Computed values

| Crystal | Case | Theory | Remark | Result |
|---|---|---|---|---|
| surface reaction ZrCl4* + SiCl3* → ZrCl3* + SiCl4* on the Si-terminated ZrSi2(021) surface (axes c < a < b) | - | harmonic transition-state theory on rev-vdW-DF2 | this method missed its lab check on barriers; close to its periodic image, so may depend on the cell's size; a lower path, on which other bonds change too, may exist; further bonds break past the saddle | log10 of the forward reaction rate per site in s⁻¹ at unit coverages and 200 °C -4.1; log10 of the forward reaction rate per site in s⁻¹ at unit coverages and 300 °C -1.1; log10 of the forward reaction rate per site in s⁻¹ at unit coverages and 400 °C 0.9; lg(k_rev/s⁻¹) at 300 °C, site-normalised, unit coverages 7.1 |
| Rh(CH2CHCH2)(CO)2* dissociation to Rh(CH2CHCH)(CO)2* + H* on H/Rh(111) with an initial coverage of 9.9 H atoms/nm² | surface cell area 1.01 nm² | harmonic transition-state theory on r2SCAN+rVV10//rev-vdW-DF2 | the same calculation in rev-vdW-DF2 missed its lab check on clean surfaces' barriers; the barrier may be too high, as the path starts above the reactants' lowest state; the slab's lower magnetic state isn't used; may be too fast, as any rise to the separated fragments isn't counted | base-10 logarithm of the forward reaction rate constant in s⁻¹ at 200 °C 2.2; base-10 logarithm of the forward reaction rate constant in s⁻¹ at 300 °C 3.8; base-10 logarithm of the forward reaction rate constant in s⁻¹ at 400 °C 5.0; common logarithm of the reaction probability per surface collision from the gas phase at 300 °C, layer blocking not included 0.0 |
| reaction Al(C2H5)2(Cp)* → Al(C2H5)(Cp)* + C2H5* on Al/Cu-terminated η2-CuAl(001) (axes b < c < a) | - | harmonic transition-state theory on RPBE//rev-vdW-DF2 | an adsorbate's ring lies on the surface, and has nearly left its metal; the reactant is unbound in this method, so this means little | base-10 logarithm of the forward reaction rate constant in s⁻¹ at 200 °C 13.0; base-10 logarithm of the forward reaction rate constant in s⁻¹ at 300 °C 13.1; base-10 logarithm of the forward reaction rate constant in s⁻¹ at 400 °C 13.1 |
| dissociation of MoF6* into MoF5* and F* on the Si-terminated (112) surface of tetragonal MoSi2 precovered with 14.5 F atoms/nm² | surface cell area 1.24 nm² | harmonic transition-state theory on optB88-vdW//rev-vdW-DF2 | the same calculation in rev-vdW-DF2 missed its lab check on clean surfaces' barriers; the surface itself rearranges; the layer rearranges into a lower form than its reference; it may split as it lands; the layer has a lower arrangement that the search missed; counts from the reactant's rearranged layer; the top may be too high, as its layer is in a higher form than the reactant's; may include a further rebuilding of the surface; no saddle was found on the path | base-10 logarithm of the forward reaction rate constant in s⁻¹ at 200 °C 11.9; base-10 logarithm of the forward reaction rate constant in s⁻¹ at 300 °C 12.1; base-10 logarithm of the forward reaction rate constant in s⁻¹ at 400 °C 12.3 |